compound, space group, functional, onset of direct absorption at 1 per μm [eV], calculated onset above band gap [eV], onset of direct absorption at 10 per μm [eV], direct absorption at 589 nm [per μm], efficiency of an ideal solar cell 0.5 μm thick by direct absorption [%]
triclinic C8H8O3, P-1, r²SCAN+rVV10 shifted to the HSE06 gap, 3.71, 0.09, 3.92, 0.00, 0.5
rhombohedral InAlCr2O6, R3, r²SCAN+U shifted to the HSE06 gap, 4.43, 0.08, 4.61, 0.00, 0.0
rhombohedral CdBrCl, R3m, r²SCAN+rVV10 shifted to the HSE06 gap, 4.36, 0.16, 5.30, 0.00, 0.0
Ruddlesden-Popper Sr2SnO4, I4/mmm, r²SCAN shifted to the HSE06 gap, 4.93, 0.42, 5.79, 0.00, 0.0
triclinic C12H11NO3, P-1, r²SCAN+rVV10 shifted to the HSE06 gap, 4.39, 0.16, 4.90, 0.00, 0.0
C4H2CuN2O2, C2/c, r²SCAN+rVV10 shifted to the HSE06 gap, 3.78, 0.01, 3.78, 0.00, 0.3
trigonal AgNiAlF6, P-31c, r²SCAN+U shifted to the HSE06 gap, 5.37, 0.47, 5.50, 0.00, 0.0
monoclinic BaYbI4, P2/m, r²SCAN+rVV10 shifted to the HSE06 gap, 2.85, 0.06, 6.53, 0.00, 6.4
K2NiF4-type K2FeF4, -, r²SCAN+U shifted to the HSE06 gap, 6.09, 2.51, 6.70, 0.00, 0.0
GdBiV2O8, I-4m2, r²SCAN shifted to the HSE06 gap, 4.47, 0.36, 4.49, 0.00, 0.0
tetragonal Li2TeO4, P4122, r²SCAN shifted to the HSE06 gap, 4.74, 0.31, 5.17, 0.00, 0.0
orthorhombic K3Al2(AsO4)3, Pna21, r²SCAN shifted to the HSE06 gap, 6.12, 0.75, 7.24, 0.00, 0.0
triclinic SbCl2F5, P-1, r²SCAN+rVV10 shifted to the HSE06 gap, 4.32, 1.36, 6.99, 0.00, 1.9
Ca4P6O19, P-1, r²SCAN shifted to the HSE06 gap, 8.30, 0.86, 8.91, 0.00, 0.0
orthorhombic Ca2SnS4, Ama2, r²SCAN+rVV10 shifted to the HSE06 gap, 3.68, 0.11, 3.81, 0.00, 0.6
CsEuI3, P4/mbm, r²SCAN+rVV10 shifted to the HSE06 gap, 3.58, 0.08, 4.21, 0.00, 1.0